DFT results

compound & case & method & remark & result \\
\hline
Cu(110) (clean surface) & reaction HfCl4 → HfCl3* + Cl*, A = 1.08 nm², P = 10 Pa & transition-state theory on optB88-vdW//r2SCAN+rVV10 & r2SCAN+rVV10 missed its lab check on sticking probabilities; the product can fall back, so it assumes a further step that takes 1 s; the saddle may be that of another motion & log10 of the site-normalised net rate (s⁻¹) at 150 °C, parallel reactions not considered -3.5; log10 of the site-normalised net rate (s⁻¹) at 250 °C, parallel reactions not considered -2.6; log10 of the site-normalised net rate (s⁻¹) at 350 °C, parallel reactions not considered -2.3; log10 of the site-normalised net rate (s⁻¹) at 450 °C, parallel reactions not considered -3.4 \\
amorphous-phase InGaZnO$_4$ & O atom (bonded to 2 In and 2 Ga; 3.01 Å from the defect) at interstitial H (charge -1; as H on metal; nearest metals In at 1.7 Å, Ga at 2.4 Å, In at 2.6 Å, In at 3.1 Å and In at 3.2 Å) & LAK on r2SCAN geometries & such values missed their lab check; a learned potential made the glass; usually not the lowest form at this charge & ¹⁷O quadrupolar coupling constant C_Q 1.96 MHz \\
thermal ALD of TaSi$_2$ on Si-terminated TaSi$_2$(10$\bar{1}$2) using TaBr$_5$, SiH$_4$ and H$_2$ in sequence & doses: 10 Pa for 2 s then 100 Pa for 10 s then 100 Pa for 10 s, with 5 s purges & a mean-field microkinetic model on optB88-vdW//rev-vdW-DF2 (worse than guessing on published processes) & this model missed its lab check; some by-products' volatility is assumed; saturation is unsure, as dense layers rebuild the surface; self-limited growth & net growth per cycle of silicon at a deposition temperature of 300 °C 1.3 atoms/nm²; net growth per cycle of tantalum at a deposition temperature of 300 °C 0.64 atoms/nm² \\
4H-carborundum & interstitial Ir atom (Ir$_{\mathrm{i}}$), net magnetization 1 μB (q = +2), 0 μB (q = +1), metastable geometry for q = +2 & HISS & one charge is never the lowest (negative U); such barriers missed their lab check, and real ones can be far lower & ΔE$_b$ for hole capture, q = +1 (classical, from potential energy curves along the configuration coordinate) 0.00 eV; Marcus hole-capture barrier, q = +1 0.00 eV \\